With r2SCAN+rVV10, we obtain for an unsupported (001) nanosheet comprising 6 cationic layers of t-HfO2 (P42/nmc) (hkl in the 3.6 × 3.6 × 5.2 Å cell setting, 1 HF/25 Å² adsorbed on each face) (remark: not checked against measurements; the film left that phase as it relaxed, and what it became depends on the search; sensitive to the arrangement of H) a mean length of the bonds from μ_2-OH to cations on the lower-vacuum-level face of 2.14 Å and a mean Bader charge on OH coordinated to 2 cations on the lower-vacuum-level side of -0.65 e.

Calculations on the gas-phase ion-pair formation e⁻ + Ta(NtBu)(NH2)3 → Ta(NH2)3⁺ + NtBu⁻ + e⁻ with B2GP-PLYP-D3(BJ)//ωB97X-D3(BJ) (remark: not checked against measurements) yield a thermodynamic threshold (T = 0 K) of 11.74 eV.

Calculations on substitutional C at the Ni site 5.0 Å below the Ni/Si-terminated NiSi(010) surface (indexed with b < a < c, C off-site after relaxation) with BEEF-vdW on rescaled rev-vdW-DF2 geometries (remark: the same calculation in rev-vdW-DF2 missed its lab check on pure metals) yield a substitution energy with C referenced to gas-phase CH4 minus 2 H2 and Ni to ferromagnetic bulk Ni of 4.56 eV.

With optB88-vdW//rev-vdW-DF2, we obtain for HF on Al/Co-terminated CoAl(110) (remark: the same calculation in rev-vdW-DF2 missed its lab check) a chemisorption or physisorption energy (negative if bound) of -0.26 eV.

Calculations on an O atom (of a hydroxyl; neighbours In at 2.32 Å (which has 6 O), In at 2.34 Å (6 O), In at 2.36 Å (6 O); H at 0.972 Å; 0.97 Å from the defect) at interstitial H (charge +1; as a hydroxyl; nearest metals In at 2.6 Å, In at 2.6 Å, In at 2.7 Å, In at 3.1 Å and In at 3.3 Å) in amorphous In-Ga-Zn oxide (In:Ga:Zn = 3:1:2) with LAK ΔSCF on r2SCAN geometries (remark: a learned potential made the glass; without the cell's charged background, about 0.2 eV higher per unit of positive charge) yield an O 1s core-level binding energy shift relative to the O average in the defect-free film of 2.03 eV.

With r2SCAN+rVV10//rev-vdW-DF2, we obtain for cyclo[C(CH2CH3)(SiCl3)CHCHCHCH]* on Ni-terminated δ-Ni2Si(100) (b < a < c setting) (remark: the same calculation in rev-vdW-DF2 missed its lab check on binding energies) a G_ads (harmonic), 10 Pa, 200 °C of -0.78 eV, a G_ads (harmonic), 10 Pa, 300 °C of -0.46 eV and a G_ads (harmonic), 10 Pa, 400 °C of -0.15 eV.

With r2SCAN+rVV10, we obtain for anatase TiO2 co-doped with 2 Sc on Ti and 2 F on O sites per 8 formula units (lowest-energy configuration found, zero stress) (remark: this method missed its lab check; these methods wrongly put other TiO2 phases below rutile) a total energy with respect to the rutile phase of 47.9 meV per formula unit.

With DFT-HSE06, we obtain for an adatom of F on free-standing monolayer SnS (puckered) (remark: not checked against measurements) a formation energy of the neutral defect relative to gas-phase F2 of -2.14 eV.

With HSE06 ΔSCF on r2SCAN+rVV10 geometries, we obtain for a surface Zn atom (bonded to 3 O, and to F of the adsorbate; 1.7 Å below the adsorbate-free surface's top heavy atom) beside intact adsorbed SiF4 on clean amorphous InGaZnO4 surface (coverage = 0.86/nm2) (remark: its lab check passed, but had no case like this; one small patch, and a learned potential made the glass) a Zn 2p3/2 relative binding energy (substrate line set to zero) of 0.89 eV.

With RPBE//rev-vdW-DF2, we obtain for TaI5 adsorbed on the Al-terminated Al3Ta(110) surface (remark: the same calculation in rev-vdW-DF2 missed its lab check; some starts fell apart, so it may be short-lived) a chemisorption or physisorption energy (negative if bound) of -1.10 eV and a formation energy relative to Ta(s), HI(g) and H2(g) of -4.26 eV.

With PBE0-D3(BJ), we obtain for gaseous Ru(acac)3 (acac: acetylacetonate) a shortest bond length from the central Ru to a ligand O atom of 1.992 Å, a longest Ru-O bond length from the central atom to a ligand of 2.015 Å, a net atomic charge of the central Ru (IAO analysis) of 1.28 e and an atoms-in-molecules (AIM) charge of the central Ru of 1.72 e.

With RPBE, we obtain for Ta at the Σ3 (112)[1-10] symmetric tilt grain boundary in bcc Mo (one solute atom per 0.73 nm²) (remark: only its sign in r2SCAN was checked against measurements) a Rice-Wang change in cleavage work per impurity atom (negative when embrittling), impurity at its minimum-energy site on either cleaved surface of -0.01 eV.